PBE run on rhombohedral ordered SnS0.5Se0.5 [R-3m] finished: c44 = 43.72 GPa, VRH Poisson's ratio = 0.256, polycrystalline longitudinal sound velocity = 4.065 km s⁻¹, aggregate shear-wave velocity VS = 2.328 km s⁻¹, Debye characteristic temperature from elastic data = 258.6 K